crystal; space group; system; method; remark; result
Ca3 N8 O6 P6; P-3, #147; -; DFT-r2SCAN; -; enthalpy of formation -1.72 eV/atom
B4 Ca1 F2 O6; P-1, #2; -; DFT-r2SCAN; -; "Ca RMS displacement per axis at 0 K 0.050 Å; B RMS displacement per axis at 0 K 0.055 Å; O RMS displacement per axis at 0 K 0.060 Å; F RMS displacement per axis at 0 K 0.072 Å"
PtBe5; F-43m; at 600 K; DFT-r2SCAN; -; "phononic part of the thermal conductivity 9.1 W/mK; lattice thermal conductivity without isotope scattering 9.1 W/mK; phonon thermal conductivity for a grain size of 100 nm 7.0 W/mK; lattice contribution to the thermal diffusivity 2.2 mm²/s; constant-volume heat capacity 4.19 MJ/(m³ K); anharmonic linewidth/frequency (heat-capacity-weighted, %) 1.8"
Dion–Jacobson RbNdTa2O7; P4/mmm, #123; conduction electrons; DFT-HSE06; -; "absolute Seebeck coefficient S(T = 900 K) at doping level N = 1e+18 cm⁻³ -582 μV/K; absolute Seebeck coefficient S(T = 900 K) at doping level N = 1e+19 cm⁻³ -384 μV/K; absolute Seebeck coefficient S(T = 900 K) at doping level N = 1e+20 cm⁻³ -194 μV/K; absolute Seebeck coefficient S(T = 900 K) at doping level N = 1e+21 cm⁻³ -56 μV/K"
ScIrO4; P21/c; -; DFT-r2SCAN; -; "percent a-axis strain at 1% volumetric strain 0.39; percent change in lattice parameter b per 1% change in volume 0.28; percent change in lattice parameter c per 1% change in volume 0.36"
Ga1 O8 Pt3; R-3m, #166; -; r2SCAN+rVV10; without LO-TO splitting; ω_max(Γ) 605 cm-1
double perovskite Sr2LuNbO6; -; p-type conduction; r2SCAN + SOC; -; "absolute Seebeck coefficient S(T = 300 K) at doping level N = 1e+18 cm⁻³ 719 μV/K; absolute Seebeck coefficient S(T = 300 K) at doping level N = 1e+19 cm⁻³ 522 μV/K; absolute Seebeck coefficient S(T = 300 K) at doping level N = 1e+20 cm⁻³ 330 μV/K; absolute Seebeck coefficient S(T = 300 K) at doping level N = 1e+21 cm⁻³ 163 μV/K"
Ga2SnTe; I-42d; at 300 K; r2SCAN+rVV10; -; "median MFP of heat-carrying phonons 150 nm; median phonon group velocity (heat-carrying modes) 2.0 km s⁻¹; median relaxation time τ of the heat carriers 92 ps"
chalcopyrite BeSiAs2; -; conduction electrons; HSE06 + SOC; -; "absolute Seebeck coefficient S(T = 300 K) at doping level N = 1e+18 cm⁻³ -492 μV/K; absolute Seebeck coefficient S(T = 300 K) at doping level N = 1e+19 cm⁻³ -297 μV/K; absolute Seebeck coefficient S(T = 300 K) at doping level N = 1e+20 cm⁻³ -123 μV/K; absolute Seebeck coefficient S(T = 300 K) at doping level N = 1e+21 cm⁻³ -38 μV/K"
Ge1 O8 P2 Pb1; C2/c, #15; for T = 300 K; DFT-r2SCAN; -; "κL along a 1.0 W/mK; LTC along the b-axis 2.0 W/mK; lattice part of the thermal conductivity along c 1.5 W/mK"
M-LiTa3O8; -; p-type conduction; HSE06 + SOC; -; "absolute Seebeck coefficient S(T = 300 K) at doping level N = 1e+18 cm⁻³ 618 μV/K; absolute Seebeck coefficient S(T = 300 K) at doping level N = 1e+19 cm⁻³ 421 μV/K; absolute Seebeck coefficient S(T = 300 K) at doping level N = 1e+20 cm⁻³ 229 μV/K; absolute Seebeck coefficient S(T = 300 K) at doping level N = 1e+21 cm⁻³ 86 μV/K"
Bi1 Cs3; Fm-3m, #225; conduction electrons; HSE06 + SOC; -; largest ratio of power factor to scattering time at 900 K with a thermopower of at least 100 μV/K in magnitude 8.6 ×10¹⁰ W/(m K² s)